First-principles data

Within vdW-DF, a 2D slab of CdI2-type NiO2 (2 monolayers) is found to have a cleavage energy of 0.42 J/m2.

The (100) surface of LaSn2 (Cmmm) (9.1 Å film) was studied in GGA-PBEsol, where its surface energy equals 0.86 J/m2.

a (001)-oriented Nb2MgO5 surface (No. 63) (slab thickness = 9.8 Å) was studied in GGA-PBEsol, where its electron affinity equals 4.22 eV.

Within LDA, Ga substituting for Al in wurtzite AlN (P63mc) (under +2.4% of biaxial strain in the (0001) plane, 1 in 36) (remark: doubtful: it includes the strain energy of another functional's geometry) is found to have a substitution energy of 1.91 eV.